First-principles data

Within r²SCAN, a Ga atom (bonded to 4 O; 2.77 Å from the defect) at interstitial H (charge -1; as a hydroxyl; nearest metals In at 2.6 Å, In at 2.7 Å, Ga at 2.8 Å, In at 2.8 Å and In at 3.0 Å) in amorphous In-Ga oxide (In:Ga = 1:1) (remark: such values missed their lab check; a learned potential made the glass; the structure isn't a minimum in HSE06; metals trap two of the electrons, and in HSE06 such forms are almost never as stable as charge +1; includes a lasting rearrangement of the glass) is found to have a ⁷¹Ga quadrupolar coupling constant C_Q of 12.6 MHz and an EFG tensor asymmetry of 0.66.